DFT results

We ran HSE06+SOC on the AlAs₀.₁₂₅P₀.₇₅Sb₀.₁₂₅/Si₀.₁₂₅Ge₀.₇₅Sn₀.₁₂₅ interface, pseudomorphic on GaAs(110) (remark: this method failed a lab check: barrier for electrons) and found that its electron barrier from the first layer into the second is 0.131 eV.

When the Hg₀.₅Cd₀.₅Se/Al₀.₃₇₅Ga₀.₆₂₅Sb interface, pseudomorphic on GaSb(110) is calculated with HSE06+SOC (remark: this method failed a lab check: barrier for electrons), the electron barrier from the first layer into the second is 1.459 eV.

When Al0.25Ga0.75P/In0.125Al0.875P on Al0.25Ga0.75P(001) is calculated with HSE06+SOC, the electron barrier from the first layer into the second is -0.404 eV, the hole barrier from the first layer into the second is 0.270 eV, the calculated first layer's gap is 2.239 eV and the calculated second layer's gap is 2.105 eV.

We ran HSE06+SOC on the InP/In₀.₁₈₇₅Ga₀.₈₁₂₅As₀.₅Sb₀.₅ interface, pseudomorphic on InP(001) and found that its electron barrier from the first layer into the second is 0.087 eV, its hole barrier from the first layer into the second is -0.881 eV, its calculated first layer's gap is 1.384 eV and its calculated second layer's gap is 0.589 eV.

When the MgSe₀.₇₅Te₀.₂₅/ZnSe₀.₁₂₅Te₀.₈₇₅ interface, pseudomorphic on InP(110) is calculated with HSE06+SOC, the electron barrier from the first layer into the second is 0.204 eV, the hole barrier from the first layer into the second is -1.137 eV, the calculated first layer's gap is 2.843 eV and the calculated second layer's gap is 1.911 eV.

When the GaSb/Hg₀.₃₁₂₅Cd₀.₆₈₇₅Se interface, pseudomorphic on GaSb(110) is calculated with HSE06+SOC (remark: this method failed a lab check: barrier for electrons), the electron barrier from the first layer into the second is -0.919 eV.

We ran a dielectric-dependent hybrid+SOC on the PbSnO₃/SrHf₀.₇₅Ti₀.₂₅O₃ interface, pseudomorphic on PbSnO₃(001) (remark: this method failed a lab check: barrier for electrons) and found that its electron barrier from the first layer into the second is 0.948 eV.

When the AlAs₀.₁₂₅Sb₀.₈₇₅/Al₀.₅₆₂₅Ga₀.₄₃₇₅As₀.₁₂₅Sb₀.₈₇₅ interface, pseudomorphic on In₀.₀₆₂₅Al₀.₉₃₇₅Sb(001) is calculated with HSE06+SOC, the electron barrier from the first layer into the second is -0.063 eV, the hole barrier from the first layer into the second is -0.222 eV, the calculated first layer's gap is 1.379 eV and the calculated second layer's gap is 1.093 eV.

When the In₀.₀₆₂₅Al₀.₉₃₇₅P/GaP interface, pseudomorphic on GaP(110) is calculated with HSE06+SOC, the electron barrier from the first layer into the second is 0.587 eV, the hole barrier from the first layer into the second is -0.476 eV, the calculated first layer's gap is 2.108 eV and the calculated second layer's gap is 2.218 eV.

When Ba0.5Pb0.5Zr0.25Hf0.75O3/SrHfO3 on SrHfO3(001) is calculated with a dielectric-dependent hybrid+SOC (remark: this method failed a lab check: barrier for electrons), the electron barrier from the first layer into the second is 1.358 eV.

When the In₀.₇₅Al₀.₂₅As₀.₃₇₅Sb₀.₆₂₅/GaSb interface, pseudomorphic on GaSb(001) is calculated with HSE06+SOC, the electron barrier from the first layer into the second is 0.254 eV, the hole barrier from the first layer into the second is -0.149 eV, the calculated first layer's gap is 0.485 eV and the calculated second layer's gap is 0.589 eV.

When the Al₀.₅₆₂₅Ga₀.₄₃₇₅N/Al₀.₀₆₂₅Ga₀.₉₃₇₅N interface, pseudomorphic on AlN(0001) is calculated with HSE06+SOC, the electron barrier from the first layer into the second is -0.621 eV, the calculated first layer's gap is 4.539 eV and the calculated second layer's gap is 3.453 eV.

We ran HSE06+SOC on the Hg₀.₅Mg₀.₅S/Hg₀.₁₂₅Zn₀.₈₇₅Se interface, pseudomorphic on InP(001) and found that its electron barrier from the first layer into the second is 0.377 eV, its hole barrier from the first layer into the second is -0.683 eV, its calculated first layer's gap is 1.959 eV and its calculated second layer's gap is 1.653 eV.

When the Hg₀.₁₂₅Zn₀.₆₈₇₅Cd₀.₁₈₇₅S₀.₃₁₂₅Se₀.₆₈₇₅/Ge interface, pseudomorphic on Ge(110) is calculated with HSE06+SOC (remark: this method failed a lab check: barrier for electrons), the electron barrier from the first layer into the second is 0.359 eV.

We ran HSE06+SOC on InP0.75Sb0.25/In0.125Ga0.875Sb on GaSb(001) and found that its electron barrier from the first layer into the second is 0.403 eV, its hole barrier from the first layer into the second is -0.572 eV, its calculated first layer's gap is 0.622 eV and its calculated second layer's gap is 0.453 eV.

We ran HSE06+SOC on the In₀.₂₅Ga₀.₇₅As₀.₃₁₂₅Sb₀.₆₈₇₅/InAs interface, pseudomorphic on InAs(001) and found that its electron barrier from the first layer into the second is -0.522 eV, its hole barrier from the first layer into the second is 0.486 eV, its calculated first layer's gap is 0.336 eV and its calculated second layer's gap is 0.300 eV.

We ran HSE06+SOC on the Hg₀.₄₃₇₅Cd₀.₅₆₂₅S/CdS₀.₆₂₅Se₀.₃₇₅ interface, pseudomorphic on InP(001) and found that its electron barrier from the first layer into the second is 0.469 eV, its hole barrier from the first layer into the second is -0.001 eV, its calculated first layer's gap is 1.268 eV and its calculated second layer's gap is 1.736 eV.

When the β-Al₀.₇₅Ga₁.₂₅O₃/β-Al₁.₅In₀.₂₅Ga₀.₂₅O₃ interface, pseudomorphic on β-Al₀.₇₅Ga₁.₂₅O₃(010) is calculated with a dielectric-dependent hybrid+SOC, the electron barrier from the first layer into the second is 0.165 eV, the calculated first layer's gap is 5.973 eV and the calculated second layer's gap is 6.346 eV.

When the K₀.₅Na₀.₅Ta₀.₅Nb₀.₅O₃/AgTa₀.₅Nb₀.₅O₃ interface, pseudomorphic on K₀.₅Na₀.₅Ta₀.₅Nb₀.₅O₃(001) is calculated with a dielectric-dependent hybrid+SOC (remark: this method failed a lab check: barrier for electrons), the electron barrier from the first layer into the second is 0.020 eV.

We ran HSE06+SOC on Si0.4375Ge0.5625/Si on Si0.75Ge0.25(001) and found that its electron barrier from the first layer into the second is -0.354 eV, its hole barrier from the first layer into the second is 0.461 eV, its calculated first layer's gap is 0.854 eV and its calculated second layer's gap is 0.961 eV.

We ran a dielectric-dependent hybrid+SOC on the KTaO₃/Sr₀.₅Pb₀.₅SnO₃ interface, pseudomorphic on KTaO₃(001) (remark: this method failed a lab check: barrier for electrons) and found that its electron barrier from the first layer into the second is 0.337 eV.

When Al0.3125Ga0.6875N/In0.125Al0.625Ga0.25N on GaN(0001) is calculated with HSE06+SOC, the electron barrier from the first layer into the second is -0.016 eV, the calculated first layer's gap is 3.795 eV and the calculated second layer's gap is 3.817 eV.

When the GaAs₀.₁₈₇₅Sb₀.₈₁₂₅/Al₀.₄₃₇₅Ga₀.₅₆₂₅Sb interface, pseudomorphic on GaSb(110) is calculated with HSE06+SOC, the electron barrier from the first layer into the second is 0.665 eV, the hole barrier from the first layer into the second is 0.131 eV, the calculated first layer's gap is 0.312 eV and the calculated second layer's gap is 1.107 eV.

We ran a dielectric-dependent hybrid+SOC on the PbZr₀.₇₅Sn₀.₂₅O₃/LaIn₀.₂₅Lu₀.₇₅O₃ interface, pseudomorphic on PbZr₀.₇₅Sn₀.₂₅O₃(001) (remark: this method failed a lab check: barrier for electrons) and found that its electron barrier from the first layer into the second is 2.090 eV.

When the β-Al₀.₇₅In₀.₅Ga₀.₇₅O₃/β-In₀.₅Ga₁.₅O₃ interface, pseudomorphic on β-Al₀.₇₅In₀.₅Ga₀.₇₅O₃(001) is calculated with a dielectric-dependent hybrid+SOC, the electron barrier from the first layer into the second is -0.361 eV, the calculated first layer's gap is 4.942 eV and the calculated second layer's gap is 4.558 eV.

We ran a dielectric-dependent hybrid+SOC on the SrZr₀.₂₅Sn₀.₇₅O₃/Sr₀.₅Pb₀.₅Zr₀.₅Ti₀.₅O₃ interface, pseudomorphic on Sr₀.₅Pb₀.₅Zr₀.₅Ti₀.₅O₃(001) (remark: this method failed a lab check: barrier for electrons) and found that its electron barrier from the first layer into the second is -0.631 eV.

When the AlAs₀.₅P₀.₁₂₅Sb₀.₃₇₅/In₀.₂₅Ga₀.₇₅As interface, pseudomorphic on In₀.₂₅Ga₀.₇₅As(001) is calculated with HSE06+SOC, the electron barrier from the first layer into the second is -0.528 eV, the hole barrier from the first layer into the second is -0.031 eV, the calculated first layer's gap is 1.441 eV and the calculated second layer's gap is 0.883 eV.

When the In₀.₃₁₂₅Ga₀.₆₈₇₅P/GaAs₀.₆₈₇₅P₀.₃₁₂₅ interface, pseudomorphic on GaAs(001) is calculated with HSE06+SOC, the electron barrier from the first layer into the second is -0.099 eV, the hole barrier from the first layer into the second is -0.311 eV, the calculated first layer's gap is 1.960 eV and the calculated second layer's gap is 1.550 eV.

When the In₀.₃₇₅Al₀.₆₂₅As/GaP₀.₄₃₇₅Sb₀.₅₆₂₅ interface, pseudomorphic on In₀.₃₇₅Al₀.₆₂₅As(001) is calculated with HSE06+SOC, the electron barrier from the first layer into the second is 0.087 eV, the hole barrier from the first layer into the second is -0.686 eV, the calculated first layer's gap is 1.727 eV and the calculated second layer's gap is 1.127 eV.

When the Si₀.₄₀₆₂₅Ge₀.₅₉₃₇₅/Si₀.₈₁₂₅Ge₀.₁₈₇₅ interface, pseudomorphic on Si(001) is calculated with HSE06+SOC, the electron barrier from the first layer into the second is -0.155 eV, the hole barrier from the first layer into the second is 0.422 eV, the calculated first layer's gap is 0.713 eV and the calculated second layer's gap is 0.980 eV.

When the In₀.₈₇₅Al₀.₁₂₅As₀.₁₂₅P₀.₈₇₅/InP interface, pseudomorphic on InP(001) is calculated with HSE06+SOC, the electron barrier from the first layer into the second is -0.107 eV, the hole barrier from the first layer into the second is 0.031 eV, the calculated first layer's gap is 1.460 eV and the calculated second layer's gap is 1.384 eV.

We ran HSE06+SOC on Ge/In0.125Al0.5Ga0.375As on Ge(110) (remark: this method failed a lab check: barrier for electrons) and found that its electron barrier from the first layer into the second is 0.284 eV.